r2SCAN on r2SCAN+rVV10 geometries gives a surface Ga atom (bonded to 2 O and 2 F, and to 2 Cl of the adsorbate; 0.9 Å below the adsorbate-free surface's top heavy atom) beside reacted HfCl4 (split into Cl3Hf (on F and Ga) and Cl (on Ga)) on fluorinated β-Ga2O3(010) slab with terminal F at 2.9 per nm² and bridging F at 8.7 per nm² (at a coverage of 0.73/nm²) (remark: the surface is metastable, as it has a lower form; other products may be lower) a Q_Bader of Ga (ground state) of 1.96 e and a final-state Bader charge of Ga, including the core-hole charge of 2.29 e.